DFT results

WC predicts that a neutral Pd antisite on the Au site (next to 5 Au and 5 Zr) in Au3PdZr2 (P4mm, tetragonal) (24-atom supercell, referenced to the pure elements) (remark: doubtful: it includes the strain energy of another functional's geometry) has a formation energy E_f of -0.4 eV. r2SCAN gives a neutral Si antisite on the Sn site (next to 4 Ge) in SnGe4Si (Pm, monoclinic) (24-atom supercell, referenced to the pure elements) a formation energy E_f of -0.1 eV. r2SCAN+D3(BJ) predicts that a neutral O interstitial in SrLaPt2P2 (P63/mmc) (36-atom cell, from the pure elements) has a formation energy E_f of -3.0 eV. PBEsol predicts that a neutral missing Fe atom (site 3 of 6) in IrFe14V (Cmmm, orthorhombic) (32-atom supercell, referenced to the pure elements) (remark: doubtful) has a formation energy E_f of 1.8 eV. PET-OMAD-S (machine-learned potential) predicts that a neutral missing Ir atom (site 3 of 3) in InIr4Sr2Sb3 (P-4m2, tetragonal) (40-atom supercell, referenced to the pure elements) has a formation energy E_f of 0.0 eV. SevenNet-0 (machine-learned potential) predicts that a neutral Pd vacancy (site 4 of 5) in WPd12In3 (P4/mmm) (32-atom cell, from the pure elements) has a formation energy E_f of 1.7 eV. PET-MAD-S 1.6+D3(BJ) (machine-learned potential) predicts that a neutral Zn vacancy (next to 1 S and 3 Se) in CdZn3S3Se (P3m1) (32-atom cell, from the pure elements) has a formation energy E_f of 3.9 eV. r2SCAN+SOC predicts that a neutral Al antisite on the Ir site in Al4Ni2IrRu (R-3m, rhombohedral) (32-atom supercell, referenced to the pure elements) has a formation energy E_f of 2.3 eV. r2SCAN predicts that a neutral missing N atom in CrTiN (P4/nmm, tetragonal) (24-atom supercell, referenced to the pure elements) has a formation energy E_f of 3.4 eV. r2SCAN+D3(BJ)-ATM gives a neutral F interstitial in cotunnite-type CaF2 (48-atom supercell, Ca-rich conditions) (remark: doubtful: it includes the strain energy of another functional's geometry) a formation energy E_f of 7.4 eV. PBEsol predicts that a neutral missing Cu atom (next to 4 Au and 8 Cu) in Cu4Au (Immm, orthorhombic) (35-atom supercell, Cu-rich conditions) has a formation energy E_f of 0.9 eV. SevenNet-0 (machine-learned potential) predicts that a neutral missing N atom in TaHf5C4N2 (P-3m1, trigonal) (36-atom supercell, referenced to the pure elements) has a formation energy E_f of 3.2 eV. PET-OMat-S+D3(BJ) (machine-learned potential) gives a neutral Mg vacancy (site 1 of 2) in Mg2Sn3ZnO6 (Pm) (24-atom cell, from the pure elements) a formation energy E_f of 5.3 eV. r2SCAN gives a neutral missing Pt atom (site 2 of 4) in Pt8La3Ca (R3m, rhombohedral) (48-atom supercell, referenced to the pure elements) a formation energy E_f of 2.5 eV. r2SCAN predicts that a neutral As antisite on the Al site in AlIn3As4 (P3m1, trigonal) (32-atom supercell, referenced to the pure elements) has a formation energy E_f of 2.1 eV. MS1 gives a neutral missing In atom (site 3 of 6) in In6N4PAs (P3m1, trigonal) (36-atom supercell, referenced to the pure elements) (remark: doubtful: it includes the strain energy of another functional's geometry) a formation energy E_f of 0.2 eV.